PBEsol predicts that V_Pt⁰ in L10 PtFe (P4/mmm) (32-site supercell) (remark: not the ground state) has a density of states within about 0.4 eV of the Fermi energy of 1.093 states/eV per atom, a net spin magnetisation per cell of 0.000 Bohr magnetons and a maximum spin magnetic moment on a single atom of 2.853 Bohr magnetons. PBE+D3(BJ) gives Hg_Ga in IGZO (R3m) (sublattice concentration 1/4) a maximum spin magnetic moment on a single atom of 0.178 Bohr magnetons.